Computed values

compound	space group	theory	average volume per atom [Å^3/atom]
Ca$_{4}$Cu intermetallic	Pm-3m, #221	r2SCAN-L	36.3
Sb$_{2}$SeY$_{3}$	P-3m1, #164	PET-OMat-S (machine-learned potential)	27.9